monoclinic PbZnSr2S4 [P2/m] was studied in rev-vdW-DF2, where its mean electron mass equals 0.34 m_e.
Within EAM (force field), Ti2Al5Ag [Amm2] is found to have a volume of 17 Å³/atom.
Within hybrid DFT (HSE06), triclinic AuRbSe2O8 [P-1] is found to have a computed band gap of 3.7 eV.
Within hybrid DFT (HSE06), tetragonal Al2Co3Nb [P4/mmm] (at 5 GPa) is found to have a computed band gap of 0.0 eV.
tetragonal Sb2Al3P5 [I-4m2] (at 3 GPa) was studied in DFT (PBEsol), where its density of states within about 0.2 eV of the Fermi level equals 0.154 states/eV per atom.
tetragonal Ga2Ti6N [I4/mmm] was studied in DFT (PBEsol), where its lattice constant a equals 5.751 Å, its lattice constant c equals 7.869 Å, its density equals 5.623 g/cm³ and its mean distance to the nearest neighbour equals 2.227 Å.
monoclinic B3AlN2As2 [Cm] was studied in TM, where its energy of formation equals -0.2 eV/atom.
α-PtO2 [P-3m1] was studied in LDA (VWN), where its computed smallest direct gap equals 1.867 eV.